Mg3La3PdIn2, (10-10) thin film, about 13 Å thick (on the ordered crystal's own axes), with Al for the outermost In by HSE06 -> density of states within about 0.2 eV of the Fermi level 0.801 states/eV per atom
Ru2CoAgAl4 in R-3m, neutral Al vacancy (14-fold site), 32-atom cell by r²SCAN -> mean outward shift of the defect site's first shell of neighbours -0.014 Å, largest shift of a host atom 0.075 Å
ordered GeS0.5Se1.5 in Cm, tellurium atom occupying a selenium lattice site (TeSe) (site 3 of 3), 16.7% Te by r2SCAN+D3(BJ) -> lattice constant a 11.07 Å, lattice constant b 6.114 Å, lattice constant c 6.263 Å, mean distance from the doped site to its 2 nearest neighbours 2.569 Å, change in volume per atom 3.256 %
ThCr2Si2-type NpFe2Ge2(100) surface, 4.0 Å film by PBEsol (remark: doubtful) -> mean distance to the nearest neighbour 2.154 Å, distance between the film's outermost nuclei 3.237 Å, shortest distance between two atoms 2.035 Å
Ti3Pt4Si4 in C2/m by rMS-RPBEl -> density of states within about 0.4 eV of the Fermi level 0.477 states/eV per atom
Ti2Ge(001) surface in I4/mmm, 7.1 Å film by LDA (remark: doubtful: it includes the strain energy of another functional's geometry) -> surface energy 1.8 J/m²
Sc4MoWO12 in Amm2 by PET-OMAD-S (machine-learned potential) -> highest zone-centre vibration of the computed cell 981.4 cm⁻¹
NbSn2S6 in P-31m, sheet, 1 layer by r2SCAN+D3(BJ) (remark: doubtful: the cells may differ in a second way, such as a distortion that only some of them made, so their differences needn't come from the stated change) -> work function 6.1 eV